Calculated properties

PBEsol gives V_Al in Cu2Al3 (space group No. 164) (remark: the same calculation in r2SCAN missed its lab check on diffusion in compounds; its lowest form is Cu vacancy plus Cu on Al's site) an effective defect formation energy in the stoichiometric compound at 300 °C of 0.23 eV.
r2SCAN gives an adatom of aluminum on the Al-terminated (11-1) facet of the C2/m phase of CuAl (top atoms shifted to the lowest form found in the cut's own cell, cell with β = 125°) (remark: not checked against measurements; another, rearranged cut of this plane is lower; this form of the face wouldn't be stable in equilibrium) an effective formation energy E_f,eff at T = 300 °C, referenced to the stoichiometric bulk of -0.03 eV.
RPBE predicts that Pd on Si's site paired with one Si vacancy in Pd2Si (space group P-62m) (remark: the same calculation in r2SCAN missed its lab check on diffusion in compounds; the crystal distorts easily, so it may depend on the cell) has an effective defect formation energy in the stoichiometric compound at 300 °C of 2.71 eV.
PBEsol predicts that the Mo adatom on Mo/Si-terminated A15 Mo3Si(211) (ideal cut, lowest-energy termination) (remark: not checked against measurements; this ideal face wouldn't be stable in equilibrium) has an effective formation energy E_f,eff at T = 300 °C, referenced to the stoichiometric bulk of 0.81 eV.